Ni<sub>7</sub>Ge (No. 225) was studied in PBEsol+SOC, where its density of states within about 0.2 eV of the Fermi energy equals 1.345 states/eV per atom, its largest single-site spin moment (m<sub>max</sub>) equals 0.527 μ_B and its maximum absolute local orbital moment equals 0.054 μ_B.

Within HSE06, Ti<sub>2</sub>Pd<sub>3</sub> (No. 12) (remark: doubtful: it relaxed to a cell whose proportions differ from the given one's by over 8%) is found to have a density of states within about 0.2 eV of the Fermi energy of 0.464 states/eV per atom.

RuW<sub>2</sub>C<sub>2</sub>N (No. 38) was studied in PBEsol, where its density of states within about 0.2 eV of the Fermi energy equals 0.297 states/eV per atom, its unscreened plasma energy averaged over polarisation directions equals 3.381 eV and its directionally averaged resistivity–mean free path product equals 18.37 10⁻¹⁶ Ω m².

Within rVV10, ZrTaSeTe<sub>3</sub> (No. 156) is found to have a density of states within about 0.2 eV of the Fermi energy of 0.544 states/eV per atom.

Ta<sub>4</sub>Nb<sub>3</sub>V (No. 123) was studied in r2SCAN, where its density of states within about 0.2 eV of the Fermi energy equals 1.437 states/eV per atom.

Ti<sub>2</sub>O (No. 63) was studied in LDA (VWN), where its density of states within about 0.2 eV of the Fermi energy equals 0.437 states/eV per atom.

Within r2SCAN+SOC, Ti<sub>2</sub>GaGe<sub>3</sub> (No. 38) (+2.4% biaxial strain parallel to (001), zero out-of-plane strain) is found to have a density of states within about 0.2 eV of the Fermi energy of 0.333 states/eV per atom, an E<sub>strain</sub> of 17.81 meV per atom and an average in-plane stress (tensile positive) of 7.022 GPa.

Pd<sub>3</sub>Cu<sub>2</sub>Ge (No. 65) (uniaxial strain ∥ [010]: -3%) was studied in WC, where its density of states within about 0.2 eV of the Fermi energy equals 0.261 states/eV per atom.